Formula	System	Theory	Remark	Mean Bader charge of the interlayer's H atoms [e]	Shortest H-W distance [Å]
bcc tungsten (110) junction containing 12.3 hydrogen atoms per square nanometre at the interface	stacking from bottom to top, close-packed rows parallel	r²SCAN	an idealized interface; a lower structure may exist	-0.43	1.82